DFT results

WTiMo2Te8 (space group Imm2), +2.4% uniaxial strain along [010], other dimensions held by r2SCAN+rVV10 -> calculated bandgap energy 0.00 eV
rhombohedral SnGeO3 (space group R-3) by hybrid DFT (HSE06) -> calculated bandgap energy 2.75 eV
rhombohedral GeSi4C2 (space group R3m), +1% equibiaxial strain in (0001) by hybrid DFT (HSE06) -> DOS near EF (about ±0.4 eV) 0.115 states/eV per atom, E_strain 1.815 meV atom⁻¹, average in-plane stress (tensile positive) 1.998 GPa
C14H4S12 (space group P21) by rev-vdW-DF2 (remark: doubtful: it includes the strain energy of another functional's geometry) -> ΔEf 0.26 eV/atom
orthorhombic Al2CuIr (space group Cmme), uniaxial strain ∥ [010]: -2.4% by DFT (PBEsol) -> DOS near EF (about ±0.2 eV) 0.088 states/eV per atom, E_strain 7.384 meV atom⁻¹, uniaxial stress (tension positive) -7.443 GPa
trigonal Cu2Pt2Co (space group P-3m1), uniaxial strain ∥ [0001]: +1.2% by DFT (r2SCAN) -> volume per atom 13.3 Å³/atom
hexagonal Fe3Mn2Ge (space group P6_3/mmc) by DFT (PBEsol) -> volume per atom 11.9 Å³/atom
tetragonal Pd3Cr (space group I4/mmm), -2.4% equibiaxial strain in (001) by WC -> total magnetic moment per atom 0.65 μB per atom